DFT results

Formula; Space group; System; Functional; Remark; Result
MgZn3O4; C2/m; Ni substituting for Zn (site 2 of 2), 16.7% Ni; PBEsol+SOC; -; "M_tot per cell 2.01 μ_B; highest spin magnetic moment among all atomic sites 1.536 μ_B; maximum absolute local orbital moment 0.183 μ_B"
MoSSe3W; -; substitutional indium impurity at the tungsten site in a sheet, 1-in-6 replacement; PBEsol; doubtful; M_tot per cell 0.999 μ_B
CrCuGeS4; No. 12; neutral germanium on the sulfur site (next to 1 Cr, 1 Cu and 2 Ge), 28 atoms per supercell; PBEsol+U; doubtful: the moment doesn't fit the electron count, so bands are partly filled on this k-mesh; "M_tot per cell 1.199 μ_B; highest spin magnetic moment among all atomic sites 3.391 μ_B"
In7As3Sb4; Cm; neutral In vacancy (site 4 of 7), 42-atom cell; r²SCAN; doubtful: the moment doesn't fit the electron count, so bands are partly filled on this k-mesh; "M_tot per cell 0.690 μ_B; highest spin magnetic moment among all atomic sites 0.098 μ_B"
NaP2S6Sc; No. 43; substitutional hafnium impurity at the scandium site, 1-in-4 replacement; PBEsol; -; "M_tot per cell 1 μ_B; highest spin magnetic moment among all atomic sites 0.280 μ_B"
AlAs2Ga6P5; No. 8; neutral arsenic vacancy (site 2 of 2), 42 atoms per supercell; optPBE-vdW; -; "M_tot per cell 1 μ_B; highest spin magnetic moment among all atomic sites 0.185 μ_B"
zinc-blende boron phosphide; No. 216; substitutional platinum impurity at the boron site, 1-in-27 replacement; Hartree-Fock; doubtful; "M_tot per cell 0.500 μ_B; highest spin magnetic moment among all atomic sites 0.206 μ_B"
CaCl3In; No. 63; substitutional zinc impurity at the indium site, 1-in-6 replacement; r²SCAN; -; "M_tot per cell 1 μ_B; highest spin magnetic moment among all atomic sites 0.390 μ_B"
Sc7CoCl12; R-3; Ti substituting for Sc (next to 5 Cl and 1 Co), 1 in 14; vdW-DF2; -; "M_tot per cell 0.999 μ_B; highest spin magnetic moment among all atomic sites 0.679 μ_B"
CoGeLi2S4; No. 7; neutral sulfur self-interstitial, 32 atoms per supercell; r2SCAN+rVV10; -; "M_tot per cell 12 μ_B; highest spin magnetic moment among all atomic sites 2.392 μ_B"
ullmannite-type IrSbSe; P213; Fe substituting for Ir, 1 in 8; r²SCAN; -; "M_tot per cell 1 μ_B; highest spin magnetic moment among all atomic sites 1.541 μ_B"
α-technetium trichloride; -; substitutional tellurium impurity at the chlorine site (site 2 of 3), 1-in-18 replacement; DD-PBE0; -; "M_tot per cell 1 μ_B; highest spin magnetic moment among all atomic sites 1.232 μ_B"